Computed values

Compound & Space group & System & Method & Remark & Heat of solution from its element [eV] \\
\hline
B2 RuSi & - & dilute Sb impurity & r2SCAN & it replaces Si; with a chemical potential of -1.3 eV for the replaced atom & 1.74 \\
L12 CrPt3 & Pm-3m & dilute Sn solute & r2SCAN & it replaces Cr; with a chemical potential of -1.19 eV for the replaced atom & -1.14 \\
zinc-blende HgSe & - & dilute Mn impurity & r²SCAN+rVV10 & it replaces Hg; with a chemical potential of -0.46 eV for the replaced atom & -1.71 \\
Ti7TaC8 & Fm-3m & dilute O solute on C's site & r2SCAN & with a chemical potential of -1.02 eV for the replaced atom & -5.36 \\